Simulation summary

Cs4IrS4 (C2/m) was studied in DFT-HSE06 (remark: not the ground state), where its calculated band gap equals 0.9 eV.

C₉H₅F₃MoO₃ (#1) (external pressure of 2 GPa) was studied in HSE06+D3(BJ), where its softest optical mode frequency at q = 0 (negative if unstable) equals 50.73 cm^-1.

Within DFT-PBEsol, PdCoNi₄ (#47) is found to have a density of states N(E) averaged over approximately EF ± 0.2 eV of 1.321 states/eV per atom, a spin polarization near the Fermi level of -75.20 %, a highest spin magnetic moment among all atomic sites of 1.779 μB, a MAE per atom (> 0 for easy axis) of 0.038 meV per atom, a magneto-crystalline anisotropy energy (MAE) per volume (positive values favour an easy axis) of 0.543 MJ/m³ and an orbital magnetic moment μL of the most magnetic species of 0.078 μB.

C₆H₁₄P₄O₄Te₂ (#2) was studied in TASK (remark: doubtful), where its hole effective mass (harmonic mean over directions) equals 2.752 m_0.

Within DFT-r2SCAN, AuCuO2 (R-3m) is found to have a formation energy from the elements of 0.0 eV atom⁻¹.

Within CHGNet 0.3.0 (machine-learned potential), ordered LiNbSe₀.₅Te₁.₅ (#156) (external pressure of 4 GPa) is found to have a V/N of 20 Å³ per atom.

Within HSE06+D3, C4H2N4S4 (C2/c) (at 4.5 GPa) is found to have a calculated direct band gap of 4.172 eV.

MnPt₆In (#123) (sheared by +3.6% between the [110] and [001] axes) was studied in DFT-PBEsol, where its net magnetization equals 0.5 μB per atom.

HfTa4N4 (I4/m) was studied in PET-OMat-S (machine-learned potential), where its V/N equals 12 Å³ per atom.

Within EV93, Cs₃TlF₄ (#160) is found to have a calculated direct band gap of 5.065 eV.

Zr₆FeGaSn (#174) (under biaxial strain of -3% in the (0001) plane, other dimensions fixed) was studied in DFT-r2SCAN, where its density of states N(E) averaged over approximately EF ± 0.2 eV equals 1.052 states/eV per atom, its strain-induced change in total energy equals 32.61 meV per atom and its ⟨σ∥⟩ (tension positive) equals -8.790 GPa.

Cs₄RbAuO₂Se (#123) was studied in SevenNet-l3i5 (machine-learned potential), where its formation energy from the elements equals -1.0 eV atom⁻¹.